1. V5MnFe4 (space group P4/mmm): GGA-PBEsol calculated density 7.753 g/cm³, average nearest-neighbour interatomic distance 2.453 angstrom, lattice constant a 2.837 angstrom, ⟨dNN⟩ (Mn site, 8-fold coordination) 2.448 angstrom
2. CoCrH₆ (space group R-3): SOGGA11 volume per atom 6.0 Å³ per atom
3. Mn₂SiSe₄ (space group I-42m): GGA-PBEsol GH 13.21 GPa, aggregate Young's modulus Y (VRH) 34.55 GPa, highest spin moment of any atom 3.975 μ_B, isotropic Poisson ratio (VRH) 0.307, longitudinal wave velocity of the polycrystalline aggregate 3.240 km/s
4. CoNi (space group Pmma), at 5 GPa: GGA-PBEsol magnetic moment per atom 1.17 Bohr magnetons per atom; vs experiment: Co0.5Ni0.5 (alloy, fcc, Fm-3m) at ambient pressure: saturation moment per atom = 1.173 μB (298 K)
5. Ba₂CdO₃ (space group Pnma): r²SCAN average electron effective mass 0.39 mₑ
6. Ba₂Bi₂O₅ (space group Ima2): r²SCAN strong-absorption onset (α = 10 μm⁻¹) 3.057 eV, reflectance at 589 nm 18.20 %, 589 nm refractive index 2.486, imaginary refractive index (589 nm) 0.079, 193 nm refractive index 1.903, imaginary refractive index (193 nm) 1.096
7. D022 VPt3 (space group I4/mmm), -1% uniaxial strain along [001]: r²SCAN computed bandgap energy 0.00 eV
8. C₈H₂₆Al₂N₄ (space group P-1), at 6 GPa: HSE06+D3(BJ) computed smallest direct gap 5.325 eV, hole effective mass (harmonic mean over directions) 2.771 mₑ
9. γ-titanium aluminide: MACE-MPA-0 (machine-learned potential) (remark: without LO-TO splitting) ω_max(Γ) 273 cm-1
10. CuCdGe₂As₄ (space group I-4): WC (remark: doubtful: the average over energy may be far from the value at the Fermi level itself, and can even change the other way) DOS within ~0.2 eV of EF 0.460 states/eV per atom
11. ordered AlP₀.₅Sb₀.₅ (space group P1): WC (remark: doubtful: it includes the strain energy of another functional's geometry) formation energy from the elements -0.32 eV atom⁻¹
12. C8H6I4 (space group P-1): rVV10 formation energy from the elements -0.10 eV atom⁻¹
13. Sc3FeN (space group Pm-3m): PET-OMat-S (machine-learned potential) wavenumber of the lowest-lying optical phonon at the Brillouin zone centre (negative if imaginary) -55.85 cm-1
14. zirconia (ZrO₂) (space group Pca2₁), -1.5% biaxial strain in the (010) plane: GGA-PBEsol (remark: doubtful) average electron effective mass 1.74 mₑ
15. Ti₅N₄ (space group I4/m): MACE-MPA-0 (machine-learned potential) bulk modulus 215 GPa
16. octafluoronaphthalene (C₁₀F₈): rVV10 wavenumber of the lowest-lying optical phonon at the Brillouin zone centre (negative if imaginary) 20.25 cm-1